First-principles data

4.5 HF/nm² adsorbed on hydroxylated monoclinic ZrO₂(-111) with an initial bridging-OH coverage of 4.5 nm⁻², surface area of 1.33 nm² per cell / r2SCAN+rVV10 (remark: a rebuilt layer, which a real surface needn't reach) / average Bader charge, before surface modification, on surface Zr atoms that receive 1 added F 2.69 e / average Bader charge on surface Zr atoms with 1 added F, after surface modification 2.72 e / pre-modification average Zr–O back-bond distance (bonds that remain unbroken) at surface Zr sites that bind 1 added F 2.177 Å / average backbond length to O after the modification for surface Zr bound to 1 of the added F (intact backbonds only) 2.170 Å
initially bare amorphous HfO2, after adsorbing 2.5 HCl per nm², 1.20 nm² cell / r2SCAN+rVV10 (remark: a rebuilt layer, which a real surface needn't reach; one patch of a glass that a learned potential made) / average Bader charge, before surface modification, on surface O atoms that receive 1 added H -1.28 e / average Bader charge on surface O atoms with 1 added H, after surface modification -1.30 e / pre-modification average O–Hf back-bond distance (bonds that remain unbroken) at surface O sites that bind 1 added H 1.979 Å / average backbond length to Hf after the modification for surface O bound to 1 of the added H (intact backbonds only) 2.156 Å
initially bare Cu(111), after adsorbing 13.7 F per nm², 0.66 nm² cell / r2SCAN+rVV10 (remark: a rebuilt layer, which a real surface needn't reach) / mean Bader charge on the unmodified surface, lifted Cu bonded to 5 added F -0.03 e / post-modification mean Bader charge, lifted surface Cu bonded to 5 added F 1.35 e / initial (pre-modification) average length of the surviving Cu–Cu back bonds of a lifted surface Cu that gains 5 F from the added atoms 2.517 Å / final (post-modification) average length of the surviving Cu–Cu back bonds of a lifted surface Cu that has gained 5 F from the added atoms 3.093 Å
InP(110) + 4.1 H/nm² (adsorbed on the bare surface), surface area of 1.47 nm² per cell / r2SCAN+rVV10 / average Bader charge, before surface modification, on surface P atoms that receive 1 added H -0.82 e / average Bader charge on surface P atoms with 1 added H, after surface modification -0.17 e / pre-modification average P–In back-bond distance (bonds that remain unbroken) at surface P sites that bind 1 added H 2.528 Å / average backbond length to In after the modification for surface P bound to 1 of the added H (intact backbonds only) 2.565 Å
a rearranged form of fluorinated wurtzite ZnO(10-10), with F, after replacing 2.2 O per nm² by 2 F each, 1.34 nm² cell / r2SCAN+rVV10 (remark: a rebuilt layer, which a real surface needn't reach) / average Bader charge, before surface modification, on surface Zn atoms that receive 1 added F 1.34 e / average Bader charge on surface Zn atoms with 1 added F, after surface modification 1.39 e / average bond length d_avg of unbroken back bonds to F and O (pre-modification, surface Zn that bonds to 1 added F) 1.964 Å / avg. length of intact Zn–F/Zn–O back bonds, after modification, surface Zn with 1 added F 1.993 Å
slab of AlN(0001) passivated with NH₂ on ¾ of its uppermost Al atoms and NH₃ on the remaining ¼, after one-for-one replacement of NH₂ by Br to a coverage of 1.0 Br/nm², surface area of 1.00 nm² per cell / r2SCAN+rVV10 (remark: the polar slab has an unscreened field) / average Bader charge, before surface modification, on surface Al atoms that receive 1 added Br 2.50 e / average Bader charge on surface Al atoms with 1 added Br, after surface modification 2.47 e / pre-modification average Al–N back-bond distance (bonds that remain unbroken) at surface Al sites that bind 1 added Br 1.898 Å / average backbond length to N after the modification for surface Al bound to 1 of the added Br (intact backbonds only) 1.870 Å
originally adsorbate-free (111) facet of bixbyite In₂O₃ after an uptake of 3.4 HF per nm², surface area of 1.78 nm² per cell / r2SCAN+rVV10 (remark: a rebuilt layer, which a real surface needn't reach) / average Bader charge, before surface modification, on surface In atoms that receive 1 added F 1.90 e / average Bader charge on surface In atoms with 1 added F, after surface modification 1.98 e / pre-modification average In–O back-bond distance (bonds that remain unbroken) at surface In sites that bind 1 added F 2.159 Å / average backbond length to O after the modification for surface In bound to 1 of the added F (intact backbonds only) 2.193 Å
iridium (111) surface, bare before adsorption, with 23.6 × 10¹⁴ H atoms/cm² adsorbed, surface area of 0.76 nm² per cell / r2SCAN+rVV10 / average Bader charge, before surface modification, on surface Ir atoms that receive 2 added H -0.07 e / average Bader charge on surface Ir atoms with 2 added H, after surface modification 0.09 e / average initial length of the Ir–Ir back bonds left unbroken by the modification, for surface Ir atoms that bond to 2 added H 2.699 Å / post-modification average Ir–Ir back-bond distance (unbroken bonds) at surface Ir sites with 2 added H 2.704 Å
MgO(100), initially unterminated, after 2.8 O/nm² were exchanged for 2 F each, surface area of 1.41 nm² per cell / r2SCAN+rVV10 (remark: a rebuilt layer, which a real surface needn't reach) / average Bader charge, before surface modification, on surface Mg atoms that receive 1 added F 1.74 e / average Bader charge on surface Mg atoms with 1 added F, after surface modification 1.75 e / pre-modification average Mg–O back-bond distance (bonds that remain unbroken) at surface Mg sites that bind 1 added F 2.098 Å / average backbond length to O after the modification for surface Mg bound to 1 of the added F (intact backbonds only) 2.080 Å
GaN(10-10), initially unterminated, after 4.1 N/nm² were exchanged for 3 Cl each, surface area of 0.99 nm² per cell / r2SCAN+rVV10 (remark: a rebuilt layer, which a real surface needn't reach) / average Bader charge, before surface modification, on surface Ga atoms that receive 1 added Cl 1.64 e / average Bader charge on surface Ga atoms with 1 added Cl, after surface modification 1.65 e / pre-modification average Ga–N back-bond distance (bonds that remain unbroken) at surface Ga sites that bind 1 added Cl 1.925 Å / average backbond length to N after the modification for surface Ga bound to 1 of the added Cl (intact backbonds only) 1.916 Å
otherwise bare anatase TiO₂(101) slab carrying 5.2 adsorbed HBr per nm², surface area of 1.16 nm² per cell / r2SCAN+rVV10 / average Bader charge, before surface modification, on surface Ti atoms that receive 1 added Br 2.30 e / average Bader charge on surface Ti atoms with 1 added Br, after surface modification 2.30 e / pre-modification average Ti–O back-bond distance (bonds that remain unbroken) at surface Ti sites that bind 1 added Br 1.912 Å / average backbond length to O after the modification for surface Ti bound to 1 of the added Br (intact backbonds only) 1.961 Å
RuAl(110) + 1.0 N/nm² (adsorbed on the bare surface), surface area of 1.00 nm² per cell / r2SCAN+rVV10 (remark: r2SCAN+rVV10's magnetism here may be an artefact) / average Bader charge, before surface modification, on surface Ru atoms that receive 1 added N -1.83 e / average Bader charge on surface Ru atoms with 1 added N, after surface modification -1.03 e / pre-modification average Ru–Al back-bond distance (bonds that remain unbroken) at surface Ru sites that bind 1 added N 2.577 Å / average backbond length to Al after the modification for surface Ru bound to 1 of the added N (intact backbonds only) 2.644 Å